DFT results

Q: What does GGA-PBEsol give for the amorphous phase of Ti₇₂N₁₈O₁₀ (rapidly cooled from the liquid state) (remark: a learned potential made the glass)?
A: The typical distance from O to the nearest O is 3.22 Å, the typical distance from O to the nearest N is 3.10 Å, the typical distance from O to the nearest Ti is 1.99 Å, the typical distance from N to the nearest N is 2.96 Å, the typical distance from N to the nearest Ti is 2.00 Å and the typical distance from Ti to the nearest Ti is 2.67 Å.

Q: What does GGA-PBEsol give for a random distribution of interstitial oxygen in rhodium silicide (Pnma, No. 62) (concentration of 12.0 per 100 host sites) (remark: a cell changed shape, which a film might not allow)?
A: The typical distance from O to the nearest O is 3.32 Å, the typical distance from O to the nearest Rh is 2.13 Å, the typical distance from O to the nearest Si is 1.76 Å, the typical distance from Rh to the nearest Rh is 2.82 Å, the typical distance from Rh to the nearest Si is 2.34 Å and the typical distance from Si to the nearest Si is 2.73 Å.

Task: estimate the GGA-PBEsol result for the amorphous phase of Ni₃₀Al₄₅O₂₅ (rapidly cooled from the liquid state) (remark: its elements have begun to separate, so it may depend on the cell's size; a learned potential made the glass).
Answer: typical distance from O to the nearest O 2.59 Å, typical distance from O to the nearest Ni 3.26 Å, typical distance from O to the nearest Al 1.78 Å, typical distance from Ni to the nearest Ni 2.42 Å, typical distance from Ni to the nearest Al 2.35 Å and typical distance from Al to the nearest Al 2.71 Å